Computed values

formula	symmetry	functional	result
TiVAl6	P4/mmm, tetragonal	PET-MAD-S 1.6 (machine-learned potential)	volume per atom 15.0 Å^3/atom
RbKTe	P4/nmm, tetragonal	evGW0@r²SCAN	calculated lowest direct band-gap energy E_dir 3.670 eV